Computed values

A neutral Ag vacancy (V_Ag) (site 1 of 5) in GaZn3Ag12 (No. 123) (32-site supercell, all Δμ = 0 relative to the elemental phases) was studied in HSE (remark: doubtful: it includes the strain energy of another functional's geometry), where its defect formation energy equals 0.58 eV.

A neutral S-on-Se antisite (S_Se) (3-fold site) in a sheet of Sb6S4Se2Te3 (30-site supercell, all Δμ = 0 relative to the elemental phases) was studied in PET-OMat-S (machine-learned potential), where its defect formation energy equals 0.09 eV.

Within HSE, a neutral Te vacancy (V_Te) (site 2 of 6) in Ge3BiGaTe6 (No. 8) (33-site supercell, all Δμ = 0 relative to the elemental phases) (remark: doubtful: it includes the strain energy of another functional's geometry) is found to have a defect formation energy of 0.90 eV.

A neutral Pd-on-Sn antisite in Cu2PdSn (Pmn21) (32-atom cell, from the pure elements) was studied in GGA-PBEsol, where its defect formation energy equals 0.40 eV.

A neutral Cd vacancy (next to 1 Se and 3 Te) in Cd2SeTe (P3m1) (36-atom cell, from the pure elements) was studied in TM (remark: doubtful: it includes the strain energy of another functional's geometry), where its defect formation energy equals 2.37 eV.

Within SevenNet-0 (machine-learned potential), a neutral Ta vacancy (V_Ta) in Fe9NbTa2 (No. 166) (36-site supercell, all Δμ = 0 relative to the elemental phases) is found to have a defect formation energy of 3.11 eV.

A neutral La vacancy (site 2 of 2) in La6CO5 (C2/m) (36-atom cell, from the pure elements) was studied in r²SCAN, where its defect formation energy equals 2.23 eV.

A neutral Ag vacancy (V_Ag) (next to 6 Ag, 3 In and 5 Mg) in InAg3Mg2 (No. 65) (36-site supercell, all Δμ = 0 relative to the elemental phases) was studied in r²SCAN, where its defect formation energy equals 0.39 eV.